* Ca6SiGe5 (space group No. 5): GAM average volume per atom 25.6 Å3/atom